Calculated properties

compound & space group & case & theory & remark & result \\
\hline
Y2ZnAl & P4/mmm, tetragonal & (110) slab, 7.5 Å thick film & N12 & doubtful: it includes the strain energy of another functional's geometry & surface formation energy 1.3 J m-2 \\
ordered Ge0.75Si0.25 & R3m, rhombohedral & neutral Si-on-Ge antisite defect (site 3 of 6), supercell size: 72 atoms, chemical potential limit: Ge-rich & PBEsol & doubtful: the cell isn't fully relaxed & defect formation energy -0.1 eV \\
Al2B2N3As & Cm & (010) surface, 5.3 Å film & PBEsol & - & calculated direct band gap 1.737 eV \\
CdHg2S2Se & C2, monoclinic & neutral vacancy on the Se sublattice, 24-atom simulation cell & DD-r²SCANH & - & calculated maximum bandgap in the neighbourhood of the Fermi energy 2.352 eV; calculated energy gap between occupied and unoccupied states 2.352 eV \\
Hg4Sr3ZnO8 & R-3m, rhombohedral & - & PBEsol & - & average high-frequency dielectric constant 4.450; orientationally averaged refractive index in the long-wavelength limit 2.109 \\
Pt4InP & P4/mmm, tetragonal & neutral P-on-In antisite defect, 24-atom simulation cell & vdW-DF-C09 & - & density of electronic states g(E) within roughly 0.4 eV on either side of the Fermi level 0.344 states/eV per atom \\
Y2IrNi3 & R-3m, rhombohedral & neutral vacancy on the Ir sublattice, 24-atom simulation cell & WC & - & density of electronic states g(E) within roughly 0.4 eV on either side of the Fermi level 0.814 states/eV per atom \\
CdHgS2 & I-42d & (110) surface, 6.2 Å film & HSE06 & - & E_vac − E_VBM 6.3 eV \\
HfCoNiSi3 & R3m & neutral Si vacancy (next to 3 Co and 1 Ni), 24-atom cell, from the pure elements & r²SCAN+rVV10 & - & defect formation energy 1.9 eV \\
BaNi2Si & P63/mmc, hexagonal & - & PBEsol & - & K0 80 GPa \\
Ba6Sr2Pd & Fm-3m, cubic & (111) slab, 21.6 Å thick film & r2SCAN & - & calculated VBM–CBM gap 0.0 eV \\
Ti2Pd9Ge & P4/mmm & - & SCAN+rVV10 & - & density of electronic states g(E) within roughly 0.4 eV on either side of the Fermi level 0.317 states/eV per atom \\
A15 Nb3Rh & - & W on the Nb site, dopant: W, 8.33% & HSE06 & - & density of electronic states g(E) within roughly 0.4 eV on either side of the Fermi level 0.587 states/eV per atom \\
WMoS2Te2 & P2/m, monoclinic & 2D sheet, thickness of 2 layers & PET-OMAD-S+D3(BJ) (machine-learned potential) & - & cleavage energy Ecl 0.9 J m-2 \\
Ge3S2I2 & C2/m, monoclinic & - & rVV10 & without LO-TO splitting & highest Γ-point phonon frequency 248 cm-1 \\
Rb2ReBr6 & Fm-3m, cubic & (110) slab, 11.1 Å thick film & HISS & not the ground state & calculated VBM–CBM gap 3.5 eV \\